When one impact of a neutral 35 eV Ar atom on rearranged form of bare β-Si3N4(0001) (incident along the normal, aimed at a point 0.1 Å from the middle of the widest gap between the top atoms, on a line that passes 0.24 Å from N 1.7 Å below the top and 1.54 Å from Si 1.9 Å below the top, slab at 0 K) is calculated with r2SCAN molecular dynamics (remark: one trajectory, not a mean), the end-of-run kinetic energy of the non-escaping atoms at t = 305 fs is 4.71 eV, the ΔPE at the last time step (305 fs) is 4.87 eV and the time-integrated power lost through damping to the surrounding solid at the end of the 305 fs trajectory is 21.17 eV.